Calculated properties

ordered Sr0.25Ca0.75Mg0.25Zn0.75 (Fmmm)
functional: WC
remark: doubtful: it includes the strain energy of another functional's geometry
energy of mixing from Sr4MgZn3 and Ca4MgZn3 in the I4/mmm structure: 7.959 meV/atom